| formula | symmetry | system | method | remark | result |
|---|---|---|---|---|---|
| aluminum tantalum niobium oxide Al₂TaNbO₈ | Cm, no. 8 | Zn replacing Al (Zn_Al) (site 1 of 2), site fraction 1/6 | r2SCAN+D3(BJ)-ATM | - | net magnetic moment of the simulation cell (spin only) 1 μB; maximum site-projected spin moment 0.299 μB |
| Ta2O5 | Cmmm | (010) surface, 19.3 Å film | DFT-LDA | - | ionization potential 5.91 eV |
| Si2CGe | I-42d | (110) surface, 8.8 Å film | HSE03 | - | calculated band-gap energy 0.25 eV |
| beryllium lanthanum yttrium arsenide Be₃LaYAs₄ | P-6m2, no. 187 | - | DFT (PBE) | doubtful: the cell and its end members may not have kept one structure | mixing energy relative to Be₃La₂As₄ and Be₃Y₂As₄ in the P-6m2 structure 23.43 meV atom⁻¹ |
| I₆SbY | R3, no. 146 | two-dimensional crystal, 2-layer-thick film | PBE+D3(BJ) | - | energy of cleavage 0.21 J m-2 |
| titanium niobium boride TiNbB₂ | Amm2, no. 38 | Ta replacing Ti (Ta_Ti), site fraction 1/7 | r2SCAN meta-GGA | - | a 3.105 Å; lattice parameter b 3.284 Å; unit-cell edge length c 8.663 Å; mean distance between the dopant and its 7 nearest neighbours 2.422 Å; relative change in volume per atom 0.421 % |
| ferroelectric LN (11-20) surface | R3c, no. 161 | d_slab = 5.2 Å | DFT-LDA | doubtful: it includes the strain energy of another functional's geometry | surface formation energy 1.33 J m-2 |
| CdP₂S₆Sn | R-3, no. 148 | two-dimensional crystal, 3-layer-thick film | DFT-LDA | doubtful: it includes the strain energy of another functional's geometry | energy of cleavage 0.25 J m-2 |
| MoSSe | P6₃mc, no. 186 | two-dimensional crystal, 1 layer thick | r2SCAN meta-GGA | doubtful | ionization potential 5.46 eV |
| zirconium titanium carbide ZrTi₂C₃ | P-3m1, no. 164 | (10-10) slab, d_slab = 8.2 Å | r2SCAN meta-GGA | - | average DOS within approximately ±0.2 eV of the Fermi level 0.596 states/eV per atom |
| Al₄SSe₂Te | P3m1, no. 156 | I replacing Se (I_Se) (site 1 of 2), site fraction 1/8 | PBE+D3(BJ) | - | a 3.792 Å; unit-cell edge length c 16.35 Å; mean distance between the dopant and its 3 nearest neighbours 2.856 Å; relative change in volume per atom 1.388 % |
| Nb-Ni-Zn compound Nb₃NiZn | I4mm, no. 107 | (110) slab, d_slab = 9.3 Å | DFT (PBE) | - | average nearest-neighbor distance 2.626 Å; film thickness measured between the outermost atomic centers 7.346 Å; minimum nearest-neighbour distance 2.514 Å |